- gaseous VCl3(NHMe), name: trichloro(methylamido)vanadium: ωB97M-V//ωB97X-D3(BJ) (remark: not checked against measurements; the double hybrid and the other functionals disagree; the ion is at best metastable) adiabatic ionization energy 8.79 eV
- gaseous MeNO2, name: nitromethane: r2SCAN-D4//ωB97X-D3(BJ) adiabatic ionization energy 10.86 eV
- gaseous Ru(Me-amd), name: (N,N'-dimethylacetamidinato)ruthenium: r2SCAN-D4//ωB97X-D3(BJ) (remark: not checked against measurements; a ground state's spin is unsure) adiabatic ionization energy 5.57 eV, E(neutral) − E(anion) with both at the neutral equilibrium geometry 0.62 eV, adiabatic electron affinity 0.72 eV
- gaseous CF2Cl, name: chlorodifluoromethyl radical: ωB97M-V//ωB97X-D3(BJ) adiabatic ionization energy 8.38 eV, adiabatic electron affinity 2.08 eV